Simulation summary

orthorhombic Sr₂HgAsSb (space group #36), (010)-oriented surface, 16.7 Å thick
functional: PBEsol
E_vac − E_CBM: 2.38 eV

triclinic ReTe₂ (space group #2), isolated sheet, 2L
functional: HSE12
E_vac − E_CBM: 3.60 eV

HgTlCl, (100) film, about 9 Å thick (on the ordered crystal's own axes), with I for the outermost Cl
functional: HISS
E_vac − E_CBM: 4.01 eV

monoclinic Ba₂SbSnP (space group #11), (010)-oriented surface, 4.6 Å thick
functional: r²SCAN
E_vac − E_CBM: 3.17 eV

CsBiSTe (space group R3m), (11-20) surface, 10.9 Å film
functional: sX-LDA
E_vac − E_CBM: 2.77 eV

orthorhombic BaSn₂Te₃ (space group #26), (110)-oriented surface, 8.2 Å thick
functional: r²SCAN
E_vac − E_CBM: 3.24 eV

monoclinic MgZn₅O₆ (space group #12), (100)-oriented surface, 6.4 Å thick
functional: PBEsol
E_vac − E_CBM: 4.21 eV

rhombohedral Mg₄ZnSe₅ (space group #160), (11-20)-oriented surface, 8.3 Å thick
functional: HSE06
E_vac − E_CBM: 3.22 eV

tetragonal In₂SbBi (space group #122), (110)-oriented surface, 7.0 Å thick
functional: LDA
E_vac − E_CBM: 4.37 eV

tolovkite (IrSbS) (space group P213), (001) surface, 12.1 Å film
functional: HSE06
E_vac − E_CBM: 4.31 eV

Mg₂Al₂S₂Se₃, neutral point defect V_Se (3-fold site) in a sheet, 36-site supercell
functional: HISS
remark: doubtful
E_vac − E_CBM: 4.36 eV

BiSbTe₃, neutral point defect V_Te (next to 3 Bi and 3 Sb) in a sheet, 20-site supercell
functional: PBEsol
E_vac − E_CBM: 4.41 eV

HfMoO4 (space group I41/amd), (110) surface, 7.0 Å film
functional: HISS
E_vac − E_CBM: 1.94 eV

orthorhombic RbSrCl₃ (space group #62), (001)-oriented surface, 11.4 Å thick
functional: r2SCAN+SOC
E_vac − E_CBM: 1.72 eV

monoclinic Ga₂V₂O₇ (space group #12), (110)-oriented surface, 4.9 Å thick
functional: r2SCAN+rVV10
E_vac − E_CBM: 4.91 eV

orthorhombic InAlPAs (space group #31), (100)-oriented surface, 8.2 Å thick
functional: r²SCAN
E_vac − E_CBM: 3.92 eV